Computed values

crystal  symmetry  case  method  remark  result
OsAl  Pm-3m  substrate-free layer, 1.48 nm thick, parallel to the (110) plane, conduction along [001] at 300 K, 7 atomic planes thick  PBEsol on rescaled r2SCAN geometries  not checked against measurements  ballistic conductance per unit width at E − E_F = -0.2 eV 22.8 G₀/nm; ballistic conductance per unit width at E − E_F = -0.1 eV 22.5 G₀/nm; ballistic conductance per unit width at E − E_F = +0.1 eV 21.3 G₀/nm; ballistic conductance per unit width at E − E_F = +0.2 eV 19.5 G₀/nm
amorphous SiO2 with 4.1 OH per nm²  -  etch step (*O)3Si(OH) + HF(g) → (*O)3SiF + H2O(g) (HF replacing OH), at a site where one Si atom starts bonded to O at 1.60, O at 1.63, O at 1.64, O at 1.64 Å, 1.45 nm² cell  HSE06-D3(BJ)//r2SCAN+rVV10  not checked against measurements; one patch of a glass that a learned potential made; one site of one small amorphous model; the surface is metastable, as it has a lower form  adsorption energy before reaction (negative if bound) -0.56 eV
Ga at the coincidence interface of Cu(111) with O-terminated α-quartz SiO2(0001)  -  one solute atom per 0.66 nm², matched at 4:1 surface cells, rotated by 0°, SiO2 strained by 2.8% and 2.8%  r2SCAN  this method missed its lab check; an idealized interface, with no sites tried inside the SiO2; the conductor would break within itself first; the bare oxygen-rich face may have a lower form  Rice-Wang embrittlement energy per solute atom, signed negative for embrittlers and positive for cohesion enhancers, solute ending up on the Cu fracture surface -0.02 eV; change in work of separation per unit area (solute on the Cu fracture surface) 0.00 J/m²
gas-phase channel AlH(NiPr2)⁺ → AlH + NiPr2⁺ (rearranged structure)  -  -  ωB97M-V//ωB97X-D3(BJ)  not checked against measurements  fragmentation energy at 0 K 1.15 eV
non-crystalline In-Zn oxide of metal composition In:Zn = 1:2  -  O atom (bonded to 4 Zn; 2.88 Å from the defect) at interstitial H (charge -1; as a hydroxyl; nearest metals Zn at 2.7 Å, In at 2.7 Å, Zn at 2.8 Å, Zn at 3.1 Å and Zn at 3.1 Å)  r2SCAN  not checked against measurements; a learned potential made the glass; it may ionize in a larger cell; metals trap two of the electrons, and in HSE06 such forms are almost never as stable as charge +1; includes a lasting rearrangement of the glass; without the cell's charged background, about 0.2 eV higher per unit of positive charge; with the core hole its sign may differ  O 1s binding energy shift in the initial-state approximation, relative to the O mean in the pristine film 0.02 eV; initial-state oxygen 1s core-electron binding energy minus that of the same atom without the defect 0.01 eV
clean Ru(0001) surface  -  C atom (bonded to 3 H and C; C-C 1.51 Å) of intact adsorbed (3-aminopropyl)triethoxysilane, coverage = 0.63/nm2  RPBE ΔSCF on r2SCAN+rVV10 geometries  its lab check passed, but had no case like this; a charge-transfer final state, so the main line may lie higher  E_B(C 1s) (E_F = 0, calibrated to one experimental line) 286.45 eV
Mo2C  Pbcn  ζ-Fe2N-type structure, axes a < c < b, in shear on (010) along [100], other stresses relaxed  r2SCAN  past the first instability in r2SCAN  elastic strain energy per atom at a shear strain of 17.5% 190.4 meV per atom; elastic strain energy per atom at a shear strain of 21% 255.3 meV per atom; elastic strain energy per atom at a shear strain of 24.5% 325.0 meV per atom; elastic strain energy per atom at a shear strain of 28% 398.9 meV per atom
an O vacancy near the interface of orthorhombic HfO2(100) on amorphous SiO2  -  1.9 Å into the amorphous SiO2 from interface 1, total charge +1, reaction: Si-H-Si → Si-Si + H on a nearby anion  r2SCAN + harmonic transition-state theory  one path at one site in one model; only H's modes are counted; no tunnelling; not checked against measurements  factor by which the forward reaction is faster with hydrogen than with deuterium at 125 °C 2.1; factor by which the forward reaction is faster with hydrogen than with deuterium at 400 °C 1.7; reverse-rate isotope ratio, H over D, at T = 125 °C 4.1; reverse-rate isotope ratio, H over D, at T = 400 °C 2.5
rutile tin(IV) oxide  P4_2/mnm  N on the O site, charge state -1, C_2v symmetry  r2SCAN  -  mean N–Sn distance (defect N to 3 Sn neighbours) 2.009 Å; total spin moment m_spin 0 Bohr magnetons
an N dangling bond (backed by three Ga) with added F near the interface of Al2O3 on Al0.25Ga0.75N(0001)  -  1.2 Å into the Al0.25Ga0.75N from interface 2, the N face, (000-1), of Al0.25Ga0.75N against Al2O3  TASK  one site in one model; a lower structure may be missing; the passivant doesn't stay bonded at the defect; the defect moves or rebonds away from this site; its depth differs with its charge; the same calculation in HSE06 missed its lab check  E_t − E_v (0/-1), Al0.25Ga0.75N 0.50 eV; E_t − E_v (-1/-2), Al0.25Ga0.75N 1.39 eV
amorphous In-Ga-Zn oxide (In:Ga:Zn = 3:2:1)  -  Zn atom (bonded to 5 O; 2.85 Å from the defect) at interstitial H (charge +1; as a hydroxyl; nearest metals In at 2.3 Å, In at 2.5 Å, In at 2.6 Å, Zn at 2.7 Å and In at 2.8 Å)  r2SCAN  not checked against measurements; a learned potential made the glass; without the cell's charged background, about 0.2 eV higher per unit of positive charge; with the core hole its sign may differ  Zn 1s binding energy shift in the initial-state approximation, relative to the Zn mean in the pristine film 0.18 eV; initial-state zinc 1s core-electron binding energy minus that of the same atom without the defect 0.27 eV
BiSbTe3  P2/m  Sr on the Bi site, ordered alloy, under the most favorable growth conditions for the defect, Δμ_Sr = -4.04 eV and Δμ_Bi = -0.67 eV relative to the elemental phases  r2SCAN+rVV10 with HSE06 band edges  an unsure finite-size correction; not checked against measurements  formation energy in the -1 charge state with the Fermi level at the valence band maximum 0.72 eV; formation energy with the Fermi level at midgap 0.42 eV
non-crystalline In-Zn oxide of metal composition In:Zn = 1:1  -  O atom (bonded to 2 In and 1 Zn; to 3 In and 1 Zn without the defect; 1.64 Å from the defect) at interstitial H (charge -1; as a hydroxyl; nearest metals In at 2.6 Å, Zn at 2.6 Å, In at 2.6 Å, In at 2.9 Å and Zn at 2.9 Å)  r2SCAN  not checked against measurements; a learned potential made the glass; metals trap two of the electrons, and in HSE06 such forms are almost never as stable as charge +1; includes a lasting rearrangement of the glass; without the cell's charged background, about 0.2 eV higher per unit of positive charge; with the core hole its sign may differ  O 1s binding energy shift in the initial-state approximation, relative to the O mean in the pristine film -0.20 eV; initial-state oxygen 1s core-electron binding energy minus that of the same atom without the defect -0.35 eV
2H-MoS2 (P63/mmc) with Br on 1.56% of the S sites (5.8×10²⁰ cm⁻³)  -  bulk layered crystal, periodic array of neutral dopants, at the undoped r2SCAN+rVV10 lattice, site symmetry m, no spin-orbit coupling  LAK on r2SCAN+rVV10 geometries  not checked against measurements; another form is close in energy, and other methods may prefer it  computed centre of gravity of the majority-spin impurity band in the band gap above the top of the valence band 0.67 eV; computed onset of the in-gap majority-spin impurity band (VBM set to zero) 0.62 eV; computed energy above E_v of the top of the majority-spin impurity band in the band gap 0.72 eV; degree of filling of the spin-majority impurity band in the forbidden gap 100 %; percentage bromine character of the dopant-induced in-gap band in the majority spin channel 10 %; fraction of the majority-spin in-gap impurity band localized on the nearest neighbors of Br 61 %
non-crystalline Ga-Zn oxide of metal composition Ga:Zn = 5:1  -  Ga atom (neighbours O at 1.84, 1.84, 1.87 and 1.87 Å; nearest metal Ga at 2.92 Å; 2.0 Å from the defect) at an O vacancy (charge +2; the missing O was bonded to 3 Ga; nearest metals Ga at 1.8 Å, Ga at 2.0 Å, Ga at 2.4 Å, Ga at 3.2 Å and Ga at 3.2 Å)  HSE06 on r2SCAN geometries  such values missed their lab check; a learned potential made the glass  gallium-71 quadrupolar coupling C_Q 28.3 MHz; EFG asymmetry parameter η 0.28
polar orthorhombic (Pca21) Hf0.25Zr0.75O2 with La on 12.5% of the cation sites and compensating vacancies on 3.12% of the O sites  -  σ = 0, single SQS configuration, Zr21Hf7La4O62  HSE06  not checked against measurements; the polar phase is strongly distorted  Hill-averaged bulk modulus 175 GPa; G_H 80 GPa
BCl3 adsorbed on GaN(10-10), with one F on each top Ga and one H on each top N  -  coverage 1.01 per nm², intact  r2SCAN+rVV10  at best metastable, as a reacted form is lower in r2SCAN+rVV10  adsorbate net charge from Bader analysis 0.03 e; vacuum level shift upon adsorption -0.25 eV
non-crystalline In-Zn oxide of metal composition In:Zn = 5:1  -  O atom (neighbours In at 2.07 Å (which has 5 O), In at 2.10 Å (6 O), In at 2.20 Å (6 O)), no defects, quench no. 2, restructured to lower energy, spectral broadening 1 eV, energy calibration based on the experimental peak position of ZnO  LAK with a full core hole on r2SCAN geometries  such values missed their lab check; a learned potential made the glass  onset energy of the oxygen K-edge NEXAFS spectrum at the 0.25 Mb level 531.10 eV; center of gravity of the O K-edge absorption from 528 to 548 eV 538.19 eV; location of the 1st of 4 maxima in the O K-edge absorption cross-section 533.3 eV; O K-edge absorption peak energy (2nd of 4 peaks) 535.6 eV; O K-edge XAS peak energy E_peak (3rd of 4) 537.8 eV; location of the 4th of 4 maxima in the O K-edge absorption cross-section 547.0 eV
Si on C's site near the interface of SiO2 on 4H-SiC(1-100)  -  5.6 Å into the 4H-SiC from interface 1, at a site bonded to 4 Si  HSE06  one site in one model  total spin moment in charge state 0 0.00 Bohr magnetons; d_min of the Si atom (bond to Si, q = 0) 2.135 Å; intrinsic atomic orbital (IAO) partial charge of Si in charge state 0 -0.25 e
Cl-transfer step SiCl3OC(CH3)(CHC(CH3)(O))* → SiCl2OC(CH3)(CHC(CH3)(O))* + Cl* on the Ni/Si-terminated NiSi(010) surface (axes b < a < c)  -  -  harmonic transition-state theory on optB88-vdW//rev-vdW-DF2  the same calculation in rev-vdW-DF2 missed its lab check on barriers; a lower, chelated state may have been missed  log10 of the forward rate constant in s⁻¹ at 200 °C 5.6; log10 of the forward rate constant in s⁻¹ at 300 °C 6.9; log10 of the forward rate constant in s⁻¹ at 400 °C 7.8
4H-carborundum  -  complex of P on the C site and Cl on the C site, charge-state-specific ground-state geometry  DD-r2SCAN  the pair may not be bound; not checked against measurements  minimum principal component of the elastic dipole tensor, charge state +1, Fermi level at the valence band maximum (positive for expansion) 33.9 eV; P_2 (principal elastic dipole components ordered P_1 ≤ P_2 ≤ P_3, positive = expansive), q = +1, E_F = E_VBM 35.4 eV; elastic dipole tensor, max. principal value (q = +1, E_F at VBM, > 0 for expansion) 40.8 eV
tantalum monophosphide  I4_1md  substrate-free layer, 1.14 nm thick, parallel to the (001) plane, 8 atomic layers thick, inequivalent surfaces, Ta-terminated top covered by an ordered hydrogen overlayer at 9 atoms nm⁻², T = 300 K, current ∥ the more conductive in-plane ⟨100⟩ axis  r2SCAN  not checked against measurements  ballistic conductance per unit width 6.72 G₀/nm; specific ballistic conductance G_b/A 0.457 ×10¹⁵ S/m²; ballistic G/A as a fraction of the bulk value 8.94; ratio of electrical conductivity to that of the bulk for a common constant relaxation time 6.98
bare NiAl(110) surface  -  ordered monolayer of the thiol C10H5F17S (R-SH → RS* + ½ H2, R = 1H,1H,2H,2H-perfluorodecyl), grafting density 3.46 molecules/nm², 2 per simulation cell  optB88-vdW on rev-vdW-DF2 geometries  this kind of calculation missed its lab check; such changes were mostly too negative; noisy by about 0.05 eV  coating-induced work function change 0.10 eV
beta-gallium sesquioxide  C2/m  complex of S on the O site and N on the O site, charge 0, spin 1/2, on the O site with 3 Ga at a mean 1.91 Å and the O site with 3 Ga at a mean 1.87 Å, about C1 symmetry, nucleus: Ga with 2 O at 1.82 to 1.84 Å, 1 N at 1.86 Å and 1 S at 2.19 Å, 1.86 Å from the atom with the most spin  PBEsol on HSE06 geometries  this charge is never the stable one; the isotropic part lacks core polarization  ⁶⁹Ga isotropic hyperfine coupling -116 MHz; ⁶⁹Ga anisotropic hyperfine parameter b (A∥ = a + 2b) 2.41 MHz
interstitial Rh in amorphous Si4O5N2  -  charge state +1, E_F at midgap, averaged over the lowest-energy site of each cell  DD-PBE0 on r2SCAN geometries  not checked against measurements; a learned potential made the glass  solution energy with a gas-phase Rh atom as reference -2.00 eV
atomic I adsorbate on the Si termination of TaSi2(10-12) after preadsorption of N(CH3)2 to a surface density of 3.9 per nm²  -  simulation cell of 1.53 nm² in the surface plane  r2SCAN+rVV10//rev-vdW-DF2  the same calculation in rev-vdW-DF2 missed its lab check on clean surfaces; the surface itself rearranges  ΔE_ads relative to the clean surface (positive = weaker adsorption) 0.32 eV
clean Al(111) surface  -  C atom (in C11H10Co2O5; bonded to 3 H and C; one of 3 alike) of the adsorbed product of the step CCTBA → CO* + C11H10Co2O5* (CCTBA dissociates at its Co-C bond), coverage = 0.91/nm2  RPBE ΔSCF on r2SCAN+rVV10 geometries  not checked against measurements; the product may have lower forms  core-level C 1s binding-energy shift (relative to C bonded to 3 H and C in gaseous CCTBA, after adding the adsorbate-free surface's work function) -1.77 eV
adsorbed W monomer on compressively strained Cu(100) (3%, biaxial)  -  -  r2SCAN+rVV10  this method missed its lab check on metal adatoms; the adatom is metastable, as it's lower once it enters or rearranges the surface; functionals disagree on its spin  adatom adsorption energy, E_ads = E(slab+atom) − E(slab) − E(atom) -3.508 eV
gas-phase reaction Ni(acac)2 + NH2 → Ni(CH3C(O)CHC(CH2)O)(acac) + NH3  -  acac: acetylacetonate  r2SCAN-D4//ωB97X-D3(BJ)  the same calculation in ωB97M-V missed its lab check on transition metals' reaction enthalpies; a ground state's spin is unsure  Δ_rH(298 K) -60.6 kJ/mol
aqueous cleavage of the Si-O bond of Si(CH3)2(OH)-OH (a cluster model of a low-k organosilicate) by OH⁻  -  microsolvated by 3 extra waters, 1 mol/L etchant, associative route  DLPNO-CCSD(T)/CBS//B3LYP-D4 plus ωB97M-V/SMD solvation  this method missed its lab check  ΔG of the reactant complex vs. separated reactants (25 °C) 0.9 kJ/mol; activation free energy from the separated reactants to the first transition state (Si–O bond formation) at 25 °C 65.0 kJ/mol; G_rel of the intermediate (adduct, 25 °C, separated reactants as reference) 55.8 kJ/mol; Gibbs energy at 25 °C of the second transition state, where the silicon–oxygen bond breaks, referenced to infinitely separated reactants 64.7 kJ/mol; Gibbs free energy of the product complex relative to the separated reactants at 25 °C -2.5 kJ/mol
non-crystalline In-Zn oxide of metal composition In:Zn = 1:3  -  In atom (bonded to 5 O; 3.51 Å from the defect) at an O vacancy (charge 0; the missing O was bonded to 4 Zn; nearest metals Zn at 1.2 Å, Zn at 1.5 Å, Zn at 2.6 Å, Zn at 3.0 Å and Zn at 3.0 Å)  r2SCAN  such values missed their lab check, which had only other elements; a learned potential made the glass; it may ionize in a larger cell; includes a lasting rearrangement of the glass  indium-115 quadrupolar coupling C_Q -102 MHz; EFG asymmetry parameter η 0.48
hydroxylated α-Al2O3(0001), with 15.3 bridging OH per nm²  -  reaction O-H* + O-W(NtBu)2(NMe2)* → (O)2W(NtBu)2* + HNMe2 (later ligand exchange; following O-H* + W(NtBu)2(NMe2)2 → O-W(NtBu)2(NMe2)* + HNMe2; the grafted W is bonded to one O and two OH of the surface), 1.37 nm² cell  HSE06-D3(BJ)//r2SCAN+rVV10  other bonds change too  computed thin-slab E_g including surface states after reaction and desorption of any gaseous byproduct 3.54 eV; post-reaction HOMO level of the slab relative to E_vac (any gaseous by-product removed) -5.20 eV; lowest unoccupied eigenvalue of the final-state slab (E_vac = 0, any gas-phase product removed) -1.66 eV